Computed values

Crystal  Space group  Case  Functional  Remark  Result
MgZnHfTiN4  P2/m  -1.2% biaxial strain in the (001) plane  r2SCAN  -  lattice parameter a 5.248 Å; lattice constant b 3.074 Å; lattice parameter c 5.392 Å; ρ$_{calc}$ 7.502 g cm⁻³; nearest-neighbor distance averaged over all atoms 2.130 Å; shortest Hf nearest-neighbour distance 2.163 Å
Au1 Ba2 Pt1  No. 38  at 6 GPa  HSE06  -  calculated E$_{gap}$ 0.00 eV
Ca1 P2 Zn2  No. 164  -  PBEsol  without LO-TO splitting  top zone-centre optical mode 298 cm^-1
BaPtAu4  Cmmm  -  r2SCAN  -  lattice parameter a 5.813 Å; lattice constant b 9.859 Å; lattice parameter c 4.506 Å; ρ$_{calc}$ 14.41 g cm⁻³; nearest-neighbor distance averaged over all atoms 2.864 Å; shortest Au nearest-neighbour distance 2.742 Å
Al1 Na1 P2 S5 Se1  No. 1  -  rVV10  -  enthalpy of formation -0.69 eV atom⁻¹
Al3 As3 Ga1 Sb1  No. 8  -  SevenNet-l3i5 (machine-learned potential)  -  atomic volume 25.2 Å³/atom
Pb2Fe2OS2F2  I4/mmm  -  r2SCAN  -  atomic volume 16.5 Å³/atom
antiperovskite Co$_{4}$N  -  -1.5% biaxial strain in the (111) plane  r2SCAN  -  net magnetization 1.34 Bohr magnetons per atom